Relaxed structures from a DFT study of Bi on Al's site in GaAl3P4 (P-43m)

They can include metastable forms and reference structures, such as a clean host or a free molecule. Learned potentials proposed many of the starting structures, and made any amorphous part.

A periodic cell (Al17BiGa6P24, charge +2), relaxed in r2SCAN:
48
Lattice="-5.4726 -5.4726 5.4726 -5.4726 5.4726 5.4726 -5.4726 0 -10.9453" pbc="T T T"
P -6.974 1.236 -6.704
Al -8.157 -2.69 -5.522
Ga -5.418 -0.05 -5.415
Al -8.263 2.785 -5.422
P -9.446 -4.238 -4.242
P -6.833 -1.388 -4.084
P -9.592 1.36 -4.092
P -4.101 1.369 -4.09
Al -8.149 0.052 -2.768
Bi -10.946 -2.746 -2.738
Al -2.737 -0.013 -2.736
Al -10.946 2.748 -2.737
Al -5.465 2.729 -2.726
P -4.101 -1.361 -1.365
P -12.301 1.36 -1.381
P -6.831 1.381 -1.353
P -9.577 4.092 -1.367
P -9.45 -1.247 -1.24
Ga -5.471 -0.01 -0.009
Al -8.203 2.739 0.008
Al -8.148 -2.784 0.057
Ga -10.974 0.059 0.064
P -12.299 -1.377 1.373
P -6.831 -1.354 1.378
P -9.562 1.384 1.385
P -4.124 1.37 1.365
P -6.848 4.11 1.365
Al -5.483 -2.742 2.725
Al -8.211 -0.004 2.737
Al -2.792 -0.043 2.683
Al -5.498 2.734 2.713
Al -13.629 -0.044 2.792
Al -10.923 2.735 2.758
P -6.845 -4.103 4.09
P -9.59 -1.355 4.095
P -4.121 -1.377 4.102
P -12.295 1.37 4.107
P -6.86 1.385 4.088
P -4.116 4.084 4.083
Al -8.272 -2.784 5.414
Ga -5.447 0.059 5.409
Ga -5.53 5.42 5.416
Ga -10.95 -0.01 5.483
Al -8.22 2.74 5.466
P -6.971 -1.247 6.711
P -9.59 1.381 6.827
P -6.846 4.092 6.841
Al -8.272 0.05 8.242

A periodic cell (Al17BiGa6P24), relaxed in r2SCAN:
48
Lattice="-5.4726 -5.4726 5.4726 -5.4726 5.4726 5.4726 -5.4726 0 -10.9453" pbc="T T T"
P -7.032 1.146 -6.668
Al -8.175 -2.749 -5.507
Al -8.265 2.72 -5.456
Ga -5.468 -0.074 -5.419
P -9.402 -4.321 -4.288
P -6.858 -1.413 -4.063
P -4.097 1.342 -4.111
P -9.61 1.357 -4.092
Bi -10.962 -2.74 -2.747
Al -5.486 -2.746 -2.696
Al -8.168 0.048 -2.742
Al -2.744 -0.028 -2.744
Al -10.955 2.735 -2.746
P -4.116 -1.372 -1.364
P -12.303 1.359 -1.401
P -6.814 1.401 -1.376
P -9.585 4.088 -1.377
P -9.394 -1.186 -1.182
Al -8.168 -2.75 0.046
Ga -10.964 0.046 0.046
Ga -5.485 -0.007 -0.009
Al -8.217 2.73 -0.012
P -12.296 -1.423 1.339
P -4.107 1.352 1.349
P -6.85 4.1 1.343
P -6.836 -1.353 1.399
P -9.59 1.409 1.39
Al -10.926 -2.748 2.704
Al -5.515 -2.744 2.749
Al -13.634 -0.074 2.736
Al -2.805 -0.073 2.72
Al -8.22 0.021 2.725
Al -5.482 2.728 2.677
P -4.106 4.06 4.045
P -6.866 -4.127 4.097
P -9.604 -1.354 4.051
P -4.146 -1.42 4.117
P -12.331 1.349 4.107
P -6.853 1.412 4.061
Al -8.273 -2.747 5.406
Ga -5.483 0.047 5.407
Ga -5.491 5.401 5.404
Ga -10.951 -0.008 5.463
Al -8.221 2.733 5.467
P -7.056 -1.179 6.634
P -9.627 1.405 6.83
P -6.853 4.092 6.832
Al -8.275 0.052 8.196

A periodic cell (Al17BiGa6P24, charge -2), relaxed in r2SCAN with forces of up to 0.10 eV/Å left:
48
Lattice="-5.4726 -5.4726 5.4726 -5.4726 5.4726 5.4726 -5.4726 0 -10.9453" pbc="T T T"
Al -8.211 -0.038 -8.172
P -9.584 -1.394 -6.826
P -6.87 1.257 -6.812
Ga -5.504 -0.048 -5.466
Al -8.194 2.684 -5.516
Al -8.213 -2.743 -5.444
P -9.402 -4.397 -4.291
P -6.832 -1.393 -4.07
P -4.094 1.34 -4.104
P -9.577 1.377 -4.113
Bi -10.606 -2.315 -3.02
Al -8.201 0.003 -2.752
Al -10.929 2.74 -2.751
Al -5.476 -2.714 -2.682
Al -2.742 -0.005 -2.731
P -6.869 -4.104 -1.369
P -12.295 1.372 -1.389
P -6.809 1.412 -1.39
P -9.576 4.079 -1.362
P -4.111 -1.351 -1.342
P -9.287 -1.092 -1.025
Ga -5.487 0.03 0.005
Al -8.207 2.726 -0.004
Al -8.147 -2.749 0.102
Ga -10.96 0.058 0.072
P -12.286 -1.426 1.332
P -6.847 4.118 1.344
P -6.811 -1.341 1.435
P -9.585 1.436 1.426
P -4.09 1.353 1.363
Al -10.914 -2.737 2.7
Al -13.647 -0.104 2.731
Al -8.212 0.046 2.742
Al -5.469 2.744 2.665
Al -5.495 -2.722 2.779
P -9.608 -1.342 4.048
P -4.085 4.053 4.034
P -6.851 -4.126 4.116
P -6.844 1.447 4.053
Al -8.281 -2.745 5.406
Ga -5.471 0.042 5.417
Ga -5.479 5.35 5.423
Ga -10.954 0.025 5.461
Al -8.226 2.734 5.475
P -7.127 -1.115 6.57
P -9.637 1.42 6.847
P -6.858 4.076 6.847
Al -8.261 0.057 8.202

A periodic cell (Al17BiGa6P24, charge -1, atomic moments summing to 0.3 μB), relaxed in r2SCAN:
48
Lattice="-5.4726 -5.4726 5.4726 -5.4726 5.4726 5.4726 -5.4726 0 -10.9453" pbc="T T T"
P -7.096 1.125 -6.66
Al -8.175 -2.746 -5.517
Al -8.266 2.728 -5.453
Ga -5.49 -0.053 -5.44
P -9.395 -4.345 -4.352
P -6.864 -1.405 -4.064
P -9.609 1.377 -4.092
Al -2.755 -0.021 -2.763
Bi -10.861 -2.858 -2.658
Al -5.489 -2.737 -2.701
Al -8.154 0.092 -2.746
Al -10.95 2.738 -2.746
P -6.866 -4.109 -1.373
P -4.111 -1.37 -1.369
P -12.3 1.376 -1.407
P -6.788 1.423 -1.382
P -9.582 4.108 -1.389
P -9.362 -1.098 -1.172
Al -8.181 -2.713 0.019
Ga -5.477 -0.01 -0.016
Ga -10.952 0.088 0.045
Al -8.218 2.737 -0.03
P -9.574 -4.114 1.331
P -12.283 -1.408 1.331
P -4.104 1.355 1.339
P -6.851 4.101 1.344
P -6.824 -1.356 1.396
P -9.575 1.428 1.401
Al -5.511 -2.75 2.747
Al -10.91 -2.733 2.695
Al -2.824 -0.08 2.711
Al -13.639 -0.049 2.712
Al -8.206 0.017 2.725
Al -5.476 2.728 2.677
P -4.101 4.06 4.029
P -6.877 -4.13 4.086
P -9.582 -1.351 4.059
P -4.156 -1.425 4.109
P -6.842 1.4 4.069
Al -8.243 -2.725 5.429
Ga -5.481 0.03 5.428
Ga -5.503 5.389 5.378
Ga -10.954 -0.011 5.453
Al -8.218 2.735 5.463
P -6.983 -1.231 6.703
P -9.616 1.393 6.825
P -6.855 4.094 6.829
Al -8.251 0.04 8.184

A periodic cell (Al17BiGa6P24, charge +1, atomic moments summing to 0.5 μB), relaxed in r2SCAN:
48
Lattice="-5.4726 -5.4726 5.4726 -5.4726 5.4726 5.4726 -5.4726 0 -10.9453" pbc="T T T"
P -7.001 1.196 -6.681
Al -8.154 -2.711 -5.515
Ga -5.438 -0.055 -5.417
Al -8.255 2.763 -5.438
P -9.41 -4.277 -4.273
P -6.836 -1.392 -4.07
P -9.59 1.368 -4.092
Al -8.146 0.063 -2.755
Bi -10.934 -2.739 -2.733
Al -5.458 -2.732 -2.701
Al -2.733 -0.012 -2.742
Al -10.94 2.747 -2.739
P -4.098 -1.357 -1.362
P -12.292 1.367 -1.39
P -6.81 1.403 -1.365
P -9.571 4.1 -1.371
P -9.405 -1.199 -1.204
Ga -5.469 0.001 -0.008
Al -8.2 2.744 -0.002
Al -8.148 -2.758 0.055
Ga -10.957 0.065 0.058
P -9.564 -4.109 1.371
P -12.286 -1.39 1.355
P -6.821 -1.347 1.391
P -9.565 1.408 1.392
P -4.105 1.368 1.357
P -6.838 4.114 1.355
Al -10.918 -2.734 2.727
Al -5.486 -2.736 2.74
Al -8.203 0.017 2.733
Al -2.788 -0.05 2.702
Al -5.48 2.738 2.696
Al -13.622 -0.051 2.761
P -6.846 -4.109 4.093
P -4.122 -1.39 4.11
P -9.584 -1.345 4.077
P -12.306 1.368 4.107
P -6.845 1.406 4.077
P -4.103 4.08 4.065
Al -8.26 -2.758 5.412
Ga -5.454 0.06 5.41
Ga -5.504 5.418 5.411
Ga -10.942 0 5.472
Al -8.211 2.743 5.469
P -6.997 -1.211 6.676
P -9.598 1.398 6.831
P -6.839 4.098 6.838
Al -8.261 0.055 8.22

A periodic cell (Al35BiGa12P48, charge +2), relaxed in r2SCAN:
96
Lattice="5.4726 10.9453 5.4726 5.4726 5.4726 -10.9453 -5.4726 10.9453 -5.4726" pbc="T T T"
P 1.366 15.038 -12.314
Al 2.746 13.686 -10.935
Ga 0.052 16.363 -10.882
Al 2.796 19.103 -10.883
P 3.963 9.716 -9.724
P 1.35 12.332 -9.592
P 6.84 12.323 -9.572
P -1.382 15.04 -9.569
P 4.104 15.054 -9.575
P 1.371 17.787 -9.555
P 4.115 20.54 -9.567
Bi 5.469 8.22 -8.211
Al 2.677 11.008 -8.17
Al 0.004 13.688 -8.201
Al 5.475 13.698 -8.208
Al 2.747 16.409 -8.191
Al 5.471 19.142 -8.211
Al 0.001 19.156 -8.187
Al 2.733 21.887 -8.191
Al 5.472 24.61 -8.21
P -1.361 12.302 -6.858
P 6.828 20.538 -6.853
P 1.365 9.576 -6.845
P 4.106 12.326 -6.844
P 1.369 15.048 -6.838
P 6.842 15.054 -6.842
P 4.1 17.795 -6.84
P 1.368 20.522 -6.837
P 4.097 23.268 -6.842
P 3.98 6.716 -6.713
P 6.976 9.711 -6.699
Ga 0.005 10.955 -5.466
Al -2.677 13.725 -5.526
Al 2.735 13.691 -5.463
Al 8.2 13.684 -5.48
Ga 0.01 16.426 -5.478
Ga 5.46 16.411 -5.481
Al 8.148 19.104 -5.535
Al 2.732 19.153 -5.47
Ga 5.456 21.892 -5.475
Al 2.684 8.254 -5.41
Ga 5.434 11.018 -5.402
P -3.98 12.188 -4.229
P 1.358 6.831 -4.09
P -1.366 9.574 -4.121
P 4.112 9.58 -4.091
P 1.378 12.312 -4.104
P 6.855 12.339 -4.073
P -1.357 15.049 -4.1
P 9.579 15.041 -4.105
P 4.105 15.051 -4.102
P 1.374 17.782 -4.105
P 6.827 17.791 -4.103
P 4.103 20.523 -4.109
Al 8.152 16.364 -2.783
Al -2.673 16.477 -2.775
Al 0.009 19.155 -2.758
Al 2.734 21.886 -2.751
Al 2.743 5.478 -2.73
Al 0.006 8.222 -2.737
Al -2.68 10.893 -2.686
Al 2.734 10.95 -2.723
Al 0.021 13.682 -2.737
Al 5.456 13.689 -2.72
Al 2.736 16.413 -2.738
Al 5.455 19.157 -2.736
P 1.363 4.105 -1.374
P 4.099 6.843 -1.366
P -1.389 6.865 -1.398
P 1.369 9.578 -1.367
P -1.355 12.319 -1.371
P 4.1 12.313 -1.366
P 1.371 15.05 -1.369
P 6.832 15.049 -1.354
P -1.351 17.808 -1.36
P 4.1 17.787 -1.375
P 1.377 20.513 -1.382
Ga 0.038 5.545 -0.066
Al 2.743 8.218 -0.002
Ga 0.012 10.94 0.01
Ga 5.472 10.946 0
Al 2.737 13.681 -0.003
Al 8.201 13.673 0.001
Ga 0.013 16.418 -0.005
Ga 5.459 16.422 0
Al 2.735 19.145 -0.008
P 4.106 9.578 1.366
P 1.371 12.321 1.367
P 6.84 12.314 1.372
P 4.1 15.051 1.365
P 1.371 17.793 1.364
Al 2.728 10.935 2.719
Al 5.472 13.686 2.717
Al 2.733 16.415 2.718
P 4.1 12.317 4.081
Ga 5.424 10.891 5.409

A periodic cell (Al35BiGa12P48), relaxed in r2SCAN:
96
Lattice="5.4726 10.9453 5.4726 5.4726 5.4726 -10.9453 -5.4726 10.9453 -5.4726" pbc="T T T"
Al 0.003 13.684 -13.681
P 1.366 15.059 -12.314
P 4.097 17.79 -12.319
Al 2.734 13.685 -10.948
Ga -0.007 16.367 -10.886
Ga 5.47 16.417 -10.946
Al 2.776 19.155 -10.902
P 3.935 9.75 -9.748
P 1.354 12.336 -9.592
P 4.101 15.05 -9.58
P 1.369 17.787 -9.575
P 6.838 17.779 -9.573
P -1.381 15.012 -9.539
P 4.126 20.53 -9.55
Bi 5.48 8.164 -8.2
Al 2.698 10.991 -8.204
Al 0.012 13.673 -8.21
Al 5.471 13.687 -8.21
Al 2.735 16.41 -8.209
Al -0.004 19.147 -8.204
Al 5.472 19.143 -8.209
Al 2.736 21.891 -8.197
P -1.335 12.301 -6.877
P 6.82 20.521 -6.868
P 1.376 9.572 -6.847
P 4.103 12.324 -6.841
P 1.369 15.047 -6.844
P 6.842 15.046 -6.842
P 4.102 17.779 -6.849
P 1.368 20.515 -6.844
P 4.105 23.266 -6.843
P 7.019 9.777 -6.661
P 3.875 6.637 -6.631
Ga 0.003 10.938 -5.479
Al -2.677 13.681 -5.531
Al 2.732 13.682 -5.47
Al 8.213 13.687 -5.468
Ga 0.002 16.408 -5.475
Ga 5.469 16.411 -5.473
Al 2.742 19.146 -5.482
Al 8.169 19.143 -5.516
Ga 5.471 21.888 -5.477
Al 2.73 24.611 -5.463
Al 2.677 8.209 -5.411
Ga 5.468 11.008 -5.415
P -3.887 12.11 -4.324
P 1.339 6.826 -4.063
P -1.333 9.54 -4.12
P 4.108 9.574 -4.105
P 1.371 12.306 -4.104
P 6.849 12.353 -4.059
P -1.373 15.048 -4.1
P 4.1 15.043 -4.104
P 9.581 15.055 -4.103
P 1.381 17.771 -4.121
P 6.842 17.78 -4.104
P 4.111 20.51 -4.114
Al 0.025 19.144 -2.768
Al 2.731 5.461 -2.729
Al -0.002 8.202 -2.727
Al -2.68 10.887 -2.743
Al 2.729 10.928 -2.735
Al 0.001 13.675 -2.742
Al 5.44 13.674 -2.711
Al 2.733 16.405 -2.738
Al 8.144 16.352 -2.732
Al -2.687 16.474 -2.74
Al 5.475 19.148 -2.737
Al 2.749 21.882 -2.75
P 1.362 4.096 -1.365
P 4.1 6.834 -1.369
P -1.391 6.864 -1.393
P 1.362 9.573 -1.365
P 4.079 12.298 -1.364
P 1.363 15.042 -1.369
P -1.334 17.826 -1.369
P 4.105 17.775 -1.38
P 1.393 20.483 -1.414
P 6.8 15.009 -1.346
Ga 0.007 21.828 -0.066
Ga 0.006 5.522 -0.046
Al 2.737 8.209 -0.003
Ga 5.468 10.938 -0.004
Al 2.726 13.673 0.004
Ga 0.004 16.42 -0.001
Ga 5.464 16.414 0.01
Al 2.745 19.138 -0.008
P 1.369 6.85 1.369
P 4.106 9.569 1.365
P 6.835 12.302 1.372
P 4.096 15.038 1.37
P 1.368 17.792 1.369
Al 2.737 10.933 2.731
Al 5.47 13.674 2.734
Al 2.732 16.412 2.726
P 4.102 12.305 4.098

A periodic cell (Al35BiGa12P48, charge +1, atomic moments summing to 0.5 μB), relaxed in r2SCAN:
96
Lattice="5.4726 10.9453 5.4726 5.4726 5.4726 -10.9453 -5.4726 10.9453 -5.4726" pbc="T T T"
P 1.366 15.052 -12.314
Al 2.739 13.688 -10.942
Ga 0.018 16.364 -10.885
Al 2.786 19.131 -10.892
P 3.941 9.744 -9.745
P 1.352 12.336 -9.592
P -1.384 15.028 -9.552
P 4.104 15.053 -9.576
P 1.368 17.787 -9.567
P 4.12 20.535 -9.559
Bi 5.474 8.206 -8.207
Al 2.685 11.001 -8.189
Al 0.007 13.684 -8.208
Al 5.473 13.69 -8.209
Al 2.741 16.412 -8.201
Al 5.471 19.147 -8.211
Al 2.735 21.89 -8.195
Al 5.473 24.622 -8.21
P -1.346 12.306 -6.87
P 6.822 20.529 -6.862
P 1.369 9.578 -6.843
P 4.102 12.325 -6.842
P 1.368 15.049 -6.844
P 6.84 15.052 -6.843
P 4.102 17.791 -6.846
P 1.366 20.52 -6.84
P 4.1 23.269 -6.843
P 3.927 6.677 -6.673
P 7.004 9.753 -6.673
Ga -0.011 5.476 -5.467
Ga 0.003 10.953 -5.471
Al -2.677 13.703 -5.53
Al 2.733 13.69 -5.468
Al 8.206 13.688 -5.475
Ga 0.008 16.423 -5.48
Ga 5.462 16.412 -5.478
Al 8.157 19.127 -5.527
Al 2.737 19.153 -5.476
Ga 5.464 21.892 -5.477
Al 2.681 8.232 -5.411
Ga 5.452 11.016 -5.408
P -3.933 12.148 -4.278
P 1.348 6.833 -4.076
P -1.347 9.558 -4.122
P 4.105 9.582 -4.099
P 1.374 12.315 -4.104
P 6.852 12.35 -4.066
P 4.102 15.049 -4.101
P -1.364 15.053 -4.107
P 9.58 15.052 -4.106
P 1.376 17.781 -4.112
P 6.834 17.786 -4.105
P 4.108 20.519 -4.112
Al 8.147 16.359 -2.757
Al -2.679 16.476 -2.757
Al 0.017 19.153 -2.761
Al 2.743 21.889 -2.752
Al 2.737 5.474 -2.73
Al 0.001 8.214 -2.734
Al 5.471 8.211 -2.727
Al -2.679 10.891 -2.716
Al 2.729 10.944 -2.728
Al 0.007 13.683 -2.739
Al 5.449 13.684 -2.716
Al 2.735 16.414 -2.738
Al 5.466 19.155 -2.737
P 1.365 4.105 -1.369
P 4.099 6.844 -1.37
P -1.39 6.869 -1.397
P 1.364 9.576 -1.367
P -1.365 12.318 -1.372
P 4.089 12.31 -1.366
P 1.367 15.049 -1.372
P 6.813 15.032 -1.35
P -1.343 17.82 -1.366
P 4.104 17.786 -1.377
P 1.387 20.502 -1.401
Ga 0.02 5.537 -0.059
Al 2.74 8.217 -0.003
Ga 0.006 10.944 0.006
Ga 5.47 10.946 -0.003
Al 2.731 13.681 0
Al 8.201 13.673 0.004
Ga 0.008 16.42 -0.003
Al 2.74 19.145 -0.008
P 1.37 6.85 1.368
P 4.108 9.576 1.365
P 1.369 12.317 1.371
P 6.838 12.312 1.372
P 4.098 15.047 1.368
P 1.37 17.794 1.366
Al 2.733 10.935 2.725
Al 5.472 13.683 2.727
Al 2.731 16.415 2.724
P 4.101 12.314 4.089
Ga 5.453 10.889 5.406

A periodic cell (Al17BiGa6P24, charge +2), relaxed in HSE06 with forces of up to 0.19 eV/Å left:
48
Lattice="-5.4726 -5.4726 5.4726 -5.4726 5.4726 5.4726 -5.4726 0 -10.9453" pbc="T T T"
P -6.948 1.258 -6.731
Al -8.163 -2.692 -5.514
Ga -5.42 -0.052 -5.419
Al -8.258 2.78 -5.431
P -9.47 -4.217 -4.215
P -6.838 -1.386 -4.08
P -9.588 1.363 -4.095
P -4.104 1.368 -4.091
Al -8.156 0.05 -2.765
Bi -10.946 -2.737 -2.738
Al -2.738 -0.014 -2.736
Al -10.947 2.743 -2.736
Al -5.464 2.732 -2.727
P -4.1 -1.365 -1.365
P -12.306 1.364 -1.376
P -6.833 1.381 -1.36
P -9.576 4.093 -1.372
P -9.471 -1.268 -1.26
Ga -5.472 -0.01 -0.009
Al -8.203 2.739 0.005
Al -8.156 -2.781 0.056
Ga -10.974 0.056 0.061
P -12.303 -1.381 1.369
P -6.836 -1.358 1.379
P -9.564 1.386 1.384
P -4.117 1.369 1.366
P -6.848 4.109 1.365
Al -5.483 -2.74 2.727
Al -8.211 -0.001 2.736
Al -2.789 -0.042 2.687
Al -5.494 2.733 2.712
Al -13.63 -0.043 2.787
Al -10.928 2.733 2.76
P -6.845 -4.104 4.091
P -9.583 -1.36 4.095
P -4.117 -1.38 4.103
P -12.305 1.37 4.108
P -6.857 1.386 4.089
P -4.111 4.086 4.081
Al -8.265 -2.782 5.419
Ga -5.447 0.056 5.412
Ga -5.527 5.422 5.418
Ga -10.948 -0.01 5.479
Al -8.218 2.739 5.468
P -6.951 -1.266 6.732
P -9.589 1.381 6.832
P -6.844 4.094 6.845
Al -8.266 0.051 8.239

A periodic cell (Al17BiGa6P24, charge +1, net moment 1 μB), relaxed in HSE06 with forces of up to 0.13 eV/Å left:
48
Lattice="-5.4726 -5.4726 5.4726 -5.4726 5.4726 5.4726 -5.4726 0 -10.9453" pbc="T T T"
P -6.984 1.211 -6.695
Al -8.159 -2.715 -5.512
Ga -5.439 -0.055 -5.419
Al -8.252 2.757 -5.439
P -9.426 -4.262 -4.257
P -6.839 -1.394 -4.07
P -9.589 1.368 -4.088
Al -8.15 0.058 -2.75
Bi -10.94 -2.737 -2.741
Al -5.46 -2.734 -2.702
Al -2.732 -0.011 -2.739
Al -10.942 2.747 -2.741
P -6.838 -4.103 -1.364
P -4.097 -1.36 -1.363
P -12.292 1.369 -1.389
P -6.813 1.401 -1.366
P -9.571 4.1 -1.375
P -9.42 -1.217 -1.219
Ga -5.467 0.001 -0.006
Al -8.201 2.745 -0.003
Al -8.151 -2.752 0.053
Ga -10.954 0.061 0.054
P -9.563 -4.108 1.37
P -12.288 -1.391 1.356
P -6.823 -1.349 1.393
P -9.565 1.408 1.391
P -4.099 1.369 1.36
P -6.84 4.113 1.357
Al -10.921 -2.736 2.726
Al -5.486 -2.737 2.741
Al -8.205 0.017 2.733
Al -2.785 -0.048 2.708
Al -5.477 2.739 2.697
Al -13.625 -0.048 2.758
P -6.847 -4.108 4.096
P -9.584 -1.35 4.074
P -4.121 -1.392 4.111
P -6.843 1.406 4.076
P -4.095 4.078 4.063
Al -8.256 -2.753 5.416
Ga -5.455 0.059 5.413
Ga -5.497 5.418 5.409
Ga -10.941 -0.001 5.471
Al -8.208 2.745 5.468
P -6.987 -1.219 6.69
P -9.596 1.4 6.831
P -6.839 4.103 6.84
Al -8.258 0.059 8.217

A periodic cell (Al17BiGa6P24), relaxed in HSE06:
48
Lattice="-5.4726 -5.4726 5.4726 -5.4726 5.4726 5.4726 -5.4726 0 -10.9453" pbc="T T T"
P -7.032 1.146 -6.668
Al -8.175 -2.749 -5.507
Al -8.265 2.72 -5.456
Ga -5.468 -0.074 -5.419
P -9.402 -4.321 -4.288
P -6.858 -1.413 -4.063
P -4.097 1.342 -4.111
P -9.61 1.357 -4.092
Bi -10.962 -2.74 -2.747
Al -5.486 -2.746 -2.696
Al -8.168 0.048 -2.742
Al -2.744 -0.028 -2.744
Al -10.955 2.735 -2.746
P -4.116 -1.372 -1.364
P -12.303 1.359 -1.401
P -6.814 1.401 -1.376
P -9.585 4.088 -1.377
P -9.394 -1.186 -1.182
Al -8.168 -2.75 0.046
Ga -10.964 0.046 0.046
Ga -5.485 -0.007 -0.009
Al -8.217 2.73 -0.012
P -12.296 -1.423 1.339
P -4.107 1.352 1.349
P -6.85 4.1 1.343
P -6.836 -1.353 1.399
P -9.59 1.409 1.39
Al -10.926 -2.748 2.704
Al -5.515 -2.744 2.749
Al -13.634 -0.074 2.736
Al -2.805 -0.073 2.72
Al -8.22 0.021 2.725
Al -5.482 2.728 2.677
P -4.106 4.06 4.045
P -6.866 -4.127 4.097
P -9.604 -1.354 4.051
P -4.146 -1.42 4.117
P -12.331 1.349 4.107
P -6.853 1.412 4.061
Al -8.273 -2.747 5.406
Ga -5.483 0.047 5.407
Ga -5.491 5.401 5.404
Ga -10.951 -0.008 5.463
Al -8.221 2.733 5.467
P -7.056 -1.179 6.634
P -9.627 1.405 6.83
P -6.853 4.092 6.832
Al -8.275 0.052 8.196

A periodic cell (Al17BiGa6P24, charge -1, net moment 1 μB), relaxed in HSE06 with forces of up to 0.16 eV/Å left:
48
Lattice="-5.4726 -5.4726 5.4726 -5.4726 5.4726 5.4726 -5.4726 0 -10.9453" pbc="T T T"
P -7.087 1.127 -6.67
Al -8.173 -2.746 -5.511
Al -8.257 2.728 -5.456
Ga -5.48 -0.045 -5.44
P -9.407 -4.336 -4.345
P -6.854 -1.401 -4.066
P -9.606 1.377 -4.099
Al -2.749 -0.026 -2.758
Al -8.155 0.091 -2.751
Al -5.489 -2.734 -2.697
Al -10.95 2.727 -2.746
Bi -10.852 -2.894 -2.645
P -6.862 -4.111 -1.371
P -4.114 -1.366 -1.363
P -12.307 1.374 -1.407
P -6.79 1.425 -1.386
P -9.586 4.103 -1.392
P -9.386 -1.108 -1.201
Al -8.198 -2.713 0
Ga -5.49 -0.009 -0.01
Ga -10.954 0.084 0.043
Al -8.225 2.731 -0.03
P -9.563 -4.114 1.341
P -12.289 -1.402 1.34
P -4.106 1.361 1.333
P -6.853 4.101 1.333
P -6.841 -1.368 1.39
P -9.581 1.425 1.407
Al -10.91 -2.731 2.692
Al -5.51 -2.74 2.748
Al -2.824 -0.075 2.704
Al -13.649 -0.04 2.718
Al -8.202 0.02 2.727
Al -5.476 2.734 2.671
P -4.102 4.058 4.032
P -6.881 -4.117 4.083
P -9.576 -1.357 4.056
P -4.147 -1.422 4.112
P -6.838 1.41 4.067
Al -8.232 -2.713 5.44
Ga -5.486 0.029 5.43
Ga -5.508 5.396 5.375
Ga -10.944 -0.011 5.453
Al -8.217 2.737 5.465
P -6.956 -1.247 6.731
P -9.616 1.4 6.831
P -6.851 4.09 6.831
Al -8.25 0.035 8.18

A periodic cell (Al17BiGa6P24, charge -2), relaxed in HSE06:
48
Lattice="-5.4726 -5.4726 5.4726 -5.4726 5.4726 5.4726 -5.4726 0 -10.9453" pbc="T T T"
Al -8.204 -0.032 -8.151
P -6.853 1.283 -6.834
Ga -5.524 -0.039 -5.474
Al -8.185 2.674 -5.524
Al -8.223 -2.729 -5.43
P -9.407 -4.387 -4.28
P -6.818 -1.404 -4.055
P -4.102 1.332 -4.109
P -9.581 1.397 -4.11
Bi -10.58 -2.292 -3.044
Al -8.216 -0.006 -2.766
Al -5.468 -2.723 -2.669
Al -2.74 -0.001 -2.734
Al -10.937 2.748 -2.747
P -6.879 -4.11 -1.373
P -12.305 1.395 -1.379
P -6.822 1.407 -1.411
P -9.581 4.08 -1.352
P -4.106 -1.343 -1.336
P -9.289 -1.097 -1.025
Ga -5.494 0.04 -0.001
Al -8.204 2.721 -0.008
Al -8.148 -2.751 0.103
Ga -10.972 0.055 0.065
P -12.285 -1.439 1.336
P -6.848 4.125 1.336
P -6.813 -1.336 1.432
P -4.085 1.342 1.369
P -9.589 1.432 1.419
Al -10.909 -2.739 2.705
Al -13.651 -0.113 2.728
Al -8.206 0.057 2.743
Al -5.471 2.742 2.655
Al -5.506 -2.733 2.775
P -9.599 -1.336 4.048
P -4.086 4.041 4.031
P -6.851 -4.134 4.125
P -4.122 -1.407 4.108
P -6.826 1.443 4.058
Al -8.283 -2.748 5.41
Ga -5.46 0.035 5.429
Ga -5.473 5.346 5.43
Ga -10.951 0.029 5.456
Al -8.221 2.728 5.471
P -7.125 -1.125 6.577
P -6.87 4.079 6.849
P -9.628 1.415 6.853
Al -8.253 0.054 8.213

A periodic cell (Al17BiGa6P24, charge +2), relaxed in DD-RSH-CAM with forces of up to 0.15 eV/Å left:
48
Lattice="-5.4726 -5.4726 5.4726 -5.4726 5.4726 5.4726 -5.4726 0 -10.9453" pbc="T T T"
P -6.953 1.257 -6.73
Al -8.162 -2.692 -5.515
Ga -5.419 -0.053 -5.418
Al -8.259 2.781 -5.431
P -9.464 -4.218 -4.216
P -6.841 -1.389 -4.078
P -9.586 1.366 -4.092
P -4.101 1.371 -4.088
Al -8.156 0.05 -2.765
Bi -10.946 -2.738 -2.739
Al -2.738 -0.014 -2.736
Al -10.947 2.743 -2.736
Al -5.465 2.732 -2.727
P -6.835 -4.099 -1.368
P -4.097 -1.368 -1.368
P -12.309 1.366 -1.38
P -6.835 1.384 -1.362
P -9.573 4.09 -1.375
P -9.466 -1.267 -1.259
Ga -5.472 -0.01 -0.009
Al -8.203 2.739 0.005
Al -8.156 -2.781 0.056
Ga -10.975 0.057 0.062
P -12.306 -1.384 1.372
P -6.839 -1.361 1.382
P -9.561 1.389 1.387
P -4.114 1.372 1.369
P -6.85 4.106 1.368
Al -5.483 -2.74 2.726
Al -8.211 -0.001 2.736
Al -2.79 -0.042 2.686
Al -5.494 2.733 2.713
Al -13.63 -0.043 2.787
Al -10.927 2.734 2.759
P -6.848 -4.101 4.088
P -9.581 -1.362 4.092
P -4.114 -1.383 4.1
P -6.861 1.388 4.087
P -4.108 4.083 4.078
Al -8.265 -2.782 5.419
Ga -5.446 0.057 5.41
Ga -5.529 5.421 5.416
Ga -10.948 -0.01 5.479
Al -8.218 2.739 5.468
P -6.956 -1.265 6.731
P -9.586 1.383 6.834
P -6.847 4.091 6.848
Al -8.267 0.051 8.239
